## clean tungsten (110) surface, MoCl5 adsorbed on a full inhibitor layer of imidazole (bound by imidazole → C3H3N2* + ½ H2; 6.1 per nm²), cell footprint 1.48 nm²
optB88-vdW//r²SCAN+rVV10 results
remark: not checked against measurements; the adsorbed precursor is ionized, so this holds only at about one per cell
molecular ΔE_ads (negative for binding): -3.13 eV

## bare TiN(100), Si2Cl6 adsorbed on a full inhibitor layer of aniline (bound by aniline → C6H6N* + ½ H2; 4.5 per nm²), less one molecule per cell,, 1.78 nm² cell
rev-vdW-DF2//r²SCAN+rVV10 results
remark: not checked against measurements; it binds more strongly between the inhibitors
molecular ΔE_ads (negative for binding): -0.49 eV

## aminated monoclinic HfO2(001), with 3.8 bridging NH2 and 3.8 bridging OH per nm², MoO2Cl2 adsorbed on a full inhibitor layer of aniline (bound by aniline + NH2* → C6H6N* + NH3; 3.8 per nm²), less one molecule per cell,, 1.06 nm² cell
ωB97M-V//r²SCAN+rVV10 results
remark: not checked against measurements; the slab has a lower form
molecular ΔE_ads (negative for binding): -1.74 eV